Simulation summary

r2SCAN+rVV10 predicts that a free-standing (111) slab of polar orthorhombic (Pca21) Hf0.5Zr0.5O2 with 10 cation layers (spontaneous polarization along c, Hf/Zr/Hf/Zr plane sequence, 1 OH⁻/45 Å² added to the + face, 1 H⁺/45 Å² to the − face) (remark: not checked against measurements) has a surface stress component parallel to the 7.14 Å lattice vector (positive = tensile) of 5.60 N/m, a surface stress in the in-plane direction orthogonal to the 7.14 Å edge of the surface cell (positive values tensile) of 3.05 N/m and an abs. shear surface stress (along the 7.14 Å cell axis) of 0.15 N/m.